Simulation summary

DD-RSH-CAM predicts that a potassium-on-molybdenum substitution in 2H-MoS2 (remark: a charge may not be stable; a lower state may be missing; a further charge may be stable) has a lowest stable charge of -3 e.

r²SCAN with HSE06 band edges gives arsenic at an interstitial site in ordered PbZr0.5Ti0.5O3 (No. 160) (remark: a lower state may be missing; the guest may have taken a host atom's site) a lowest stable charge of -3 e.

r²SCAN with HSE06 band edges gives a tantalum-on-copper substitution in Cu2O (No. 224) (remark: a charge may not be stable; a further charge may be stable) a lowest stable charge of -2 e.

HSE predicts that a silicon-on-selenium substitution in 2H-Se2W (remark: a charge may not be stable) has a lowest stable charge of -2 e.

HSE predicts that a magnesium-on-aluminum substitution in Al7BN8 (No. 8) (alloy with ordered site occupancy, 4b crystallographic site with 4 adjacent nitrogen atoms, 1.90 Å away on average) (remark: a lower state may be missing; not checked against measurements) has a lowest stable charge of -1 e.

r²SCAN+rVV10 with HSE06 band edges predicts that interstitial Al in trigonal Te (P3121) (remark: a lower state may be missing; a further charge may be stable; this method missed its lab check) has a lowest stable charge of 0.00 e.

HSE predicts that a sodium-on-magnesium substitution in normal spinel Al2MgO4 (remark: a lower state may be missing; a further charge may be stable; not checked against measurements) has a lowest stable charge of -1 e.

r²SCAN with HSE06 band edges predicts that gold at an interstitial site in cubic O3Y2 (remark: a lower state may be missing; the carriers may be the host's own; the guest may have taken a host atom's site; a further charge may be stable) has a lowest stable charge of -1 e.

DD-RSH-CAM predicts that a silver-on-silicon substitution in 4H-CSi (2b site, CN = 4 (C), d_avg = 1.89 Å) has a lowest stable charge of -3 e.

HSE predicts that Al on In's site in bixbyite In2O3 (Ia-3) (on the 8a site with 6 O neighbours at a mean 2.18 Å) has a lowest stable charge of 0.00 e.

HSE gives a tantalum-on-gallium substitution in CuAu-ordered Ga0.5Al0.5As (No. 115) (ordered phase of the alloy) a lowest stable charge of 0.00 e.

DD-RSH-CAM gives carbon at an interstitial site in As2Se3 (No. 12) (remark: a lower state may be missing; this method missed its lab check) a lowest stable charge of -2 e.

r²SCAN with HSE06 band edges gives a platinum-on-silicon substitution in β-N4Si3 a lowest stable charge of -4 e.

HSE gives a platinum-on-zinc substitution in GaInO4Zn (No. 160) (remark: a further charge may be stable) a lowest stable charge of 0.00 e.

DD-RSH-CAM predicts that interstitial Cr in zinc-blende GaAs (F-43m) (remark: a lower state may be missing; a further charge may be stable; this method missed its lab check) has a lowest stable charge of 0.00 e.

r²SCAN with HSE06 band edges gives nickel at an interstitial site in anosovite-type N5Ta3 (remark: a lower state may be missing; a further charge may be stable) a lowest stable charge of 0.00 e.